Calculated properties

Within RPBE, diffusion of the pair of substitutional Zn and a vacancy on Ru sites along the Σ5 (310)[001] symmetric tilt grain boundary in CsCl-type RuAl (remark: not checked against measurements; a path might leave an antisite behind) is found to have a [13̄0] migration barrier of 4.14 eV, a lowest activation energy for migration along the boundary minus that in the bulk of -0.57 eV and a migration barrier in the easiest direction minus the bulk's, plus the segregation energy of -1.98 eV.
Interstitial vanadium diffusion in Ta₄N₅ [I4/m] was studied in RPBE on r2SCAN geometries (remark: not checked against measurements), where its migration barrier Em (∥ [001]) equals 4.70 eV, its upper bound on the 3D migration barrier equals 5.00 eV and its formation energy of the highest transition state for V migration, referenced to bulk V equals 5.24 eV.